DFT results

amorphous GeSe2, reaction Se-Se + HF → Se-F + H-Se of one molecule with one Se-Se bond, at one 2.36 Å bond picked as typical, with the attacked Se bonded to 1 Se and 1 Ge, and the leaving Se to 1 Ge and 1 Se at an angle of 98° to the bond, with the molecule beside it, before it reacts by r2SCAN+rVV10 (remark: a learned potential made the glass) => distance d between the Se at the site of attack and the leaving Se 2.37 Å, d(Se–F) between the attacked atom and the F from the molecule 5.03 Å, F(molecule)–H(transferred) distance 0.95 Å, d(Se_leaving–H_transferred) 2.32 Å